Computed values

HSE gives C substituting for O, with H added, near the a-Al₂O₃/a-InGaZnO₄ interface (d_int = 6.9 Å (in a-InGaZnO₄, from interface #1)) (remark: one site in one model; the passivant doesn't stay bonded at the defect; its depth differs with its charge) a net spin moment of the cell at charge +7 of 0.00 μ_B.
ωB97M-V//r²SCAN+rVV10 gives adsorption of WCl₅ on bare hexagonal La₂O₃(0001) (associative (non-dissociative) adsorption at 0.83 nm⁻²) (remark: not checked against measurements) an Ead (negative values indicate attraction to the surface) of -3.91 eV.
HSE06 ΔSCF on r²SCAN geometries gives a Zn atom (with a share of the trapped electrons; neighbours O at 1.92, 2.03 and 2.11 Å; nearest metal In at 2.56 Å; 1.76 Å from the defect) at an O vacancy with one H 3.7 Å away (charge -1; as H on metal; the missing O was bonded to 2 In and 2 Zn; the metals nearest to the vacant site are Zn at 1.8 Å, In at 2.0 Å, Zn at 2.3 Å, In at 2.7 Å and In at 3.4 Å) in amorphous In-Ga-Zn-O (In:Ga:Zn = 5:1:6) (remark: not checked against measurements; a learned potential made the glass; it may ionize in a larger cell; metals trap two of the electrons, and in HSE06 such forms are almost never as stable as charge +1; without the cell's charged background, about 0.2 eV higher per unit of positive charge) a Zn 2p binding energy relative to the average for zinc in the defect-free film of -0.28 eV.
ωB97X-D3(BJ) gives gaseous TaH4(CH3O) a μ_tot of 2.88 D.
HSE gives Al on Hf's site next to Y on Hf's site in HfZrO4 (Pc) (polar orthorhombic phase, Hf and Zr in alternate (001) planes, charge -1, spin 1/2, about C1 symmetry, nucleus: Y with 7 O at 2.14 to 2.56 Å, part of the defect, 2.56 Å from the atom with the most spin) (remark: this charge is never the stable one; the isotropic part lacks core polarization) a smallest-magnitude principal value of the ⁸⁹Y hyperfine tensor of 0.85 MHz, a ⁸⁹Y HFC principal value (middle in magnitude) of 0.89 MHz and a largest-magnitude principal component of A(⁸⁹Y) of -1.97 MHz.
r²SCAN+rVV10 predicts that the etch step (*N)2SiF2 + H2O(g) → (*N)SiF2(OH) + *NH (H2O breaking the Si-N back bond; once the site has reacted with 1 HF; the site also has a dative bond to *NH2) on β-Si₃N₄(0001) slab covered with 6.0 F/nm² and 6.0 NH/nm² (computational cell spanning 1.50 nm² in the surface plane) (remark: one edge is a state of the slab's back) has a slab HOMO energy vs. vacuum before the reaction step of -6.47 eV and a lowest unoccupied level of the slab relative to the vacuum level before reaction of -1.85 eV.
TASK on r²SCAN geometries predicts that InAlP₂ (P-4m2) with 1.56% Te substitution for P (3.4×10²⁰ cm⁻³) (non-SOC calculation, ordered alloy host at its undoped r2SCAN lattice constants, periodic neutral impurity array) (remark: not checked against measurements; the sampled k-points may miss some valleys) has an electron Fermi energy referenced to the conduction band edge of 0.038 eV.
ωB97M-V//ωB97X-D3(BJ) predicts that gaseous Cr(CO)5(NCMe) (name: (acetonitrile)pentacarbonylchromium) (remark: not checked against measurements; the ion may have a lower form) has an AEA (anion consists of loosely bound fragments) of 1.04 eV.
r²SCAN+rVV10 predicts that RuCp2 adsorbed on α-cristobalite SiO2(101) with 4.9 OCH3 per nm² (associative (non-dissociative) adsorption at 0.61 nm⁻²) (remark: distant slab atoms move, so it may depend on the cell's size) has a distortion energy of the surface on adsorption of 0.06 eV, an adsorbate contribution to the deformation energy of 0.00 eV, a ΔE_int of the deformed adsorbate and slab of -0.61 eV and a nonlocal correlation contribution to the adsorption energy (dispersion) of -0.42 eV.
PBEsol ΔSCF on r²SCAN+rVV10 geometries predicts that a surface Hf atom (bonded to 5 O, and to O of the adsorbate; 1.5 Å below the adsorbate-free surface's top heavy atom) beside intact adsorbed HCHO on (1̄11)-oriented monoclinic HfO₂ after surface hydroxylation (2.3 × 10¹⁴ terminal and 2.3 × 10¹⁴ bridging OH groups/cm²) (areal coverage of 0.76 per square nanometer) (remark: its lab check passed, but had no case like this; its calibration, in a metal, may not carry over; a bond of the surface opens; less sure for a transition metal in a compound) has a binding energy Eb of the hafnium 4f7/2 level with respect to the vacuum level of the surface without adsorbates (calibrated to one measured line) of 20.86 eV.
ωB97X-D3(BJ) gives the reactant complex of the gas-phase oxidative addition Ru(cod)(CO)2 + CH3CH2I → Ru(C2H5)(cod)I(CO)2 (singlet; cod: 1,5-cyclooctadiene) a length of the C–I bond that is cleaved in the reaction of 2.13 Å, a C-I MBO (bond broken on reaction) of 1.00, a separation of the ruthenium and carbon atoms between which the reaction forms a bond of 3.79 Å, a Mayer bond order of the Ru–C bond formed in the reaction of 0.00, a separation of the ruthenium and iodine atoms between which the reaction forms a bond of 2.67 Å and a Mayer bond order of the Ru–I bond formed in the reaction of 0.57.
DD-PBE0 on HSE06 geometries predicts that Ga on In's site next to Mg on In's site in bixbyite In2O3 (Ia-3) (charge 0, spin 1/2, on the In site with 6 O at a mean 2.18 Å and the In site with 6 O at a mean 2.19 Å, about C1 symmetry, nucleus: In with 5 O at 2.11 to 2.20 Å, 2.57 Å from the atom with the most spin) (remark: a lower, rearranged state exists) has a ¹¹⁵In nuclear quadrupole coupling constant of -138 MHz and a Voronoi spin population of the atom of -0.004 electrons.
optB88-vdW//rev-vdW-DF2 predicts that SiH₂Br* → SiHBr* + H* on the Sc/Si-terminated ScSi(010) surface (lattice constants c < a < b) (remark: not checked against measurements; a bond is so stretched that an adsorbate may be little more than its pieces) has an energy of reaction with all species adsorbed separately of 0.71 eV.
HSE gives a silicon vacancy near the interface between SiO₂ and Si(001) in model 3 (7.6 Å deep on the Si side of interface 1, 4 Si bonds at the site) (remark: one site in one model) a net spin moment of the cell at charge +2 of 0.00 μ_B and a shortest Si···Si separation across the vacancy, charge state +2 of 3.12 Å.
r²SCAN + harmonic transition-state theory predicts that a regular O atom near the interface of amorphous SiO2 on rutile SnO2(101) (5.8 Å into the amorphous SiO2 from interface 1, total charge +1, reaction: O-H → H on another O, sought towards the channel's middle) (remark: one path at one site in one model; only H's modes are counted; no tunnelling; not checked against measurements) has a ratio of forward rate constants for H and D, kf(H)/kf(D), at 125 °C of 3.7, a ratio of forward rate constants for H and D, kf(H)/kf(D), at 400 °C of 2.3, a factor by which the reverse reaction is faster with hydrogen than with deuterium at 125 °C of 3.4 and a factor by which the reverse reaction is faster with hydrogen than with deuterium at 400 °C of 2.2.
PBE0-D3(BJ)//ωB97X-D3(BJ) gives the gas-phase dissociative ionization e⁻ + CrCp(CO)2(NO) → Cr(CO)2(NO)⁺ + Cp + 2 e⁻ (remark: not checked against measurements; the double hybrid and the other functionals disagree; a ground state's spin is unsure) a thermodynamic threshold (T = 0 K) of 11.35 eV.